PBEsol run on Li3AgC2O6 in P1 (remark: doubtful: the cell and its end members may not have kept one structure) finished: energy of mixing from Ag2CO3 and Li2CO3 in the P21/m structure = 14.70 meV/atom